- Ni4AgCuSn2 in P4/mmm: GGA-PBE formation energy -0.09 eV/atom